RuCp2 adsorbed on α-cristobalite SiO2(101) with 4.9 F per nm², coverage 0.61 per nm², intact
functional: r2SCAN+rVV10
shortest adsorbate-surface H(ads)···Si(surf) contact (non-bonded): 3.00 Å
largest change in Ru-C bond length on adsorption: -0.012 Å